Calculated properties

When polar orthorhombic (Pca21) Hf0.5Zr0.5O2 with S on 3.12% of the anion sites (stress-free, one quasi-random Hf16Zr16O62S2 cell, uniform polarization reversal with the polar and spacer layers swapping roles) is calculated with HSE06 on r2SCAN+rVV10 geometries, the computed band gap (at the transition state) is 3.85 eV.
We ran HSE06 on r2SCAN+rVV10 geometries on wurtzite-structure AlN with 27.1% of its cation sites occupied by Sc (stress-free, one quasi-random Al35Sc13N48 cell) (remark: this method missed its lab check) and found that its computed band gap (counting any defect levels) is 4.80 eV.
We ran DFT (PBEsol) on polar orthorhombic (Pca21) HfO2 with Sn on 6.25% of the cation sites ((111) film at -2% biaxial strain, one quasi-random Hf30Sn2O64 cell) (remark: not checked against measurements) and found that its computed band gap (counting any defect levels) is 3.88 eV.
We ran HSE06 on r2SCAN+rVV10 geometries on polar o-Hf0.5Zr0.5O2 with 3.12% of the cations replaced by Mg and 1.56% of the O sites left vacant as compensation (clamped to the polar phase's (001) plane at -2% biaxial strain, in its own lowest orientation, one quasi-random Zr16Hf15MgO63 cell) (remark: not checked against measurements) and found that its computed band gap (counting any defect levels) is 5.30 eV.
When monoclinic Hf0.5Zr0.5O2, space group P21/c, doped with lanthanum (6.25% of cation sites) and containing 1.56% compensating oxygen vacancies (clamped to the polar phase's (001) plane at -3% biaxial strain, in its own lowest orientation, one quasi-random Hf15Zr15La2O63 cell) is calculated with HSE06 on r2SCAN+rVV10 geometries (remark: not checked against measurements), the computed band gap (counting any defect levels) is 5.13 eV.
When polar o-ZrO2 with 6.25% of the cations replaced by Al and 1.56% of the O sites left vacant as compensation (clamped to the polar phase's (001) plane at +1% biaxial strain, in its own lowest orientation, one quasi-random Zr30Al2O63 cell) is calculated with HSE06 on r2SCAN+rVV10 geometries (remark: not checked against measurements), the computed band gap (counting any defect levels) is 5.12 eV.
When a stack of α-In2Se3-type In2S3 (fourfold side up), α-In2Se3-type In2S3 (fourfold side down) and α-In2Se3-type In2S3 (fourfold side up) (bottom to top) in AcBbA BcCaB CbAaC stacking (sites lettered from the bottom, anions in capitals) is calculated with DFT-LDA (remark: not checked against measurements), the computed band gap is 0.74 eV.
When HfO2 in the orthorhombic Pbcn structure with 6.25% Al on the cation sublattice and 1.56% charge-compensating vacancies on the O sublattice (clamped to the polar phase's (001) plane at -3% biaxial strain, in its own lowest orientation, one quasi-random Hf30Al2O63 cell) is calculated with HSE06 on r2SCAN+rVV10 geometries (remark: not checked against measurements), the computed band gap (counting any defect levels) is 5.52 eV.
When polar o-ZrO2 with 6.25% of the cations replaced by Gd and 1.56% of the O sites left vacant as compensation ((111) film at -1% biaxial strain, one quasi-random Zr30Gd2O63 cell, uniform polarization reversal through the tetragonal structure) is calculated with HSE06 on r2SCAN+rVV10 geometries (remark: 4f levels left out), the computed band gap (at the transition state) is 5.28 eV.
We ran HSE06 hybrid DFT on tetragonal (P42/nmc) ZrO2 with Al on 6.25% of the cation sites, Sc on 6.25% of the cation sites and compensating vacancies on 3.12% of the O sites (stress-free, one quasi-random Zr28Al2Sc2O62 cell) (remark: not checked against measurements; the tetragonal cell is distorted, and is tetragonal only on average) and found that its computed band gap (counting any defect levels) is 5.55 eV.
We ran r2SCAN meta-GGA on antipolar orthorhombic (Pbca) Hf0.5Zr0.5O2 with Gd on 3.12% of the cation sites and F on 1.56% of the anion sites (stress-free, one quasi-random Zr16Hf15GdO63F cell) (remark: not checked against measurements; 4f levels left out) and found that its computed band gap (counting any defect levels) is 4.50 eV.
We ran DFT (PBEsol) on wurtzite-structure GaN with 16.7% of its cation sites occupied by Gd ((0001) film at -1% biaxial strain, one quasi-random Ga40Gd8N48 cell) (remark: the same calculation in HSE06 missed its lab check; 4f levels left out) and found that its computed band gap (counting any defect levels) is 1.78 eV.
When polar orthorhombic (Pca21) Hf0.5Zr0.5O2 with Cr on 6.25% of the cation sites and compensating vacancies on 1.56% of the O sites (stress-free, one quasi-random Hf15Zr15Cr2O63 cell, uniform polarization reversal with the polar and spacer layers swapping roles) is calculated with HSE06 on r2SCAN+rVV10 geometries (remark: the band's highest image may be no saddle; another path to the same state is lower), the computed band gap (at the transition state) is 3.64 eV.
We ran HSE06 on r2SCAN+rVV10 geometries on the zinc-blende phase of Al0.75Sc0.25N in which beryllium substitution for 6.25% of the cations is compensated by vacancies on 2.08% of the nitrogen sublattice (stress-free, one quasi-random Al33Sc12Be3N47 cell) (remark: this method missed its lab check) and found that its computed band gap (counting any defect levels) is 2.43 eV.
When wurtzite-structure AlN with 41.7% of its cation sites occupied by Lu (stress-free, one quasi-random Al28Lu20N48 cell) is calculated with DFT (PBEsol) (remark: the same calculation in HSE06 missed its lab check), the computed band gap (counting any defect levels) is 2.80 eV.
When rutile TiO2 with 2 Sc_Ti and 1 V_O per 8-f.u. cell (lowest arrangement found, (001) film at -2% biaxial strain, space group Imm2) is calculated with DFT-LDA (remark: not checked against measurements), the computed band gap is 2.29 eV.